Computed values

Formula  Space group  Functional  Surface energy σ [J m-2]
Al35 P35 Si2(10-10) surface  #156  r2SCAN  0.89